non-crystalline In–Ga–Zn oxide with [In]:[Ga]:[Zn] = 5:1:6, O atom (bonded to 3 In and 1 Zn; 2.92 Å from the defect) at an O vacancy holding one H (charge +1; as H on metal; the missing O was bonded to 3 In and 1 Zn; nearest metals Zn at 2.0 Å, In at 2.3 Å, In at 2.4 Å, In at 2.8 Å and In at 2.8 Å) by HSE06 on r2SCAN geometries (remark: such values missed their lab check; a learned potential made the glass) => ¹⁷O NMR quadrupolar coupling parameter C_Q -2.51 MHz
amorphous ternary oxide containing indium and gallium in a mole ratio of 3 to 1, O atom (neighbours In at 2.03 Å (which has 4 O), In at 2.10 Å (6 O), In at 2.20 Å (5 O); 2.63 Å from the defect) at an O vacancy holding two H (charge 0; as two H on metals; the missing O was bonded to 3 In and 1 Ga; nearest metals Ga at 2.1 Å, In at 2.2 Å, In at 2.2 Å, In at 2.3 Å and In at 3.6 Å) by LAK on r2SCAN geometries (remark: such values missed their lab check; a learned potential made the glass) => ¹⁷O NMR quadrupolar coupling parameter C_Q 5.13 MHz, ηQ 0.59
amorphous ternary oxide containing indium and gallium in a mole ratio of 1 to 1, O atom (bonded to 1 In and 2 Ga; 2.83 Å from the defect) at an O vacancy holding two H (charge +2; as one H on metal and a hydroxyl; the missing O was bonded to 2 In and 2 Ga; nearest metals Ga at 2.0 Å, In at 2.3 Å, Ga at 2.3 Å, In at 3.0 Å and In at 3.3 Å) by r²SCAN (remark: such values missed their lab check; a learned potential made the glass) => ¹⁷O NMR quadrupolar coupling parameter C_Q 4.73 MHz, ηQ 0.47
non-crystalline In–Ga–Zn oxide with [In]:[Ga]:[Zn] = 1:3:6, O atom (bonded to 1 In, 1 Ga and 2 Zn; 3.89 Å from the defect) at an O vacancy with one H 3.6 Å away (charge -1; as H on metal; the missing O was bonded to 4 Zn; the metals nearest to the vacant site are Zn at 1.6 Å, In at 1.6 Å, Zn at 1.9 Å, Zn at 3.3 Å and Zn at 3.5 Å) by HSE06 on r2SCAN geometries (remark: such values missed their lab check; a learned potential made the glass; metals trap two of the electrons, and in HSE06 such forms are almost never as stable as charge +1) => ¹⁷O NMR quadrupolar coupling parameter C_Q -3.47 MHz
non-crystalline In–Ga–Zn oxide with [In]:[Ga]:[Zn] = 4:1:1, O atom (bonded to 3 In and 1 Ga; 3.65 Å from the defect) at interstitial H (charge -1; as a hydroxyl; nearest metals Zn at 2.4 Å, In at 2.5 Å, Zn at 2.7 Å, In at 2.8 Å and In at 3.0 Å) by r²SCAN (remark: such values missed their lab check; a learned potential made the glass; it may ionize in a larger cell; metals trap two of the electrons, and in HSE06 such forms are almost never as stable as charge +1) => ¹⁷O NMR quadrupolar coupling parameter C_Q -2.96 MHz, ηQ 0.30
non-crystalline In–Ga–Zn oxide with [In]:[Ga]:[Zn] = 3:1:2, O atom (bonded to 1 In and 3 Zn; 3.17 Å from the defect) at an O vacancy (charge 0; the missing O was bonded to 1 In and 2 Zn; nearest metals Zn at 1.7 Å, Zn at 1.8 Å, In at 1.8 Å, In at 3.2 Å and Ga at 3.5 Å) by HSE06 on r2SCAN geometries (remark: such values missed their lab check; a learned potential made the glass) => ¹⁷O NMR quadrupolar coupling parameter C_Q 3.17 MHz
non-crystalline In–Ga–Zn oxide with [In]:[Ga]:[Zn] = 3:2:1, O atom (bonded to 1 In, 2 Ga and 1 Zn; 3.28 Å from the defect) at an O vacancy (charge 0; the missing O was bonded to 2 In, 1 Ga and 1 Zn; nearest metals Ga at 1.5 Å, In at 2.1 Å, In at 2.6 Å, Zn at 2.9 Å and Zn at 3.0 Å) by HSE06 on r2SCAN geometries (remark: such values missed their lab check; a learned potential made the glass) => ¹⁷O NMR quadrupolar coupling parameter C_Q 1.76 MHz
amorphous In-Ga oxide (In:Ga = 2:1), O atom (bonded to 3 In and 1 Ga; 3.52 Å from the defect) at interstitial H (charge -1; as a hydroxyl; nearest metals Ga at 2.5 Å, In at 2.7 Å, In at 2.8 Å, In at 3.0 Å and In at 3.1 Å) by LAK on r2SCAN geometries (remark: such values missed their lab check; a learned potential made the glass; it may ionize in a larger cell; metals trap two of the electrons, and in HSE06 such forms are almost never as stable as charge +1; includes a lasting rearrangement of the glass) => ¹⁷O NMR quadrupolar coupling parameter C_Q -3.15 MHz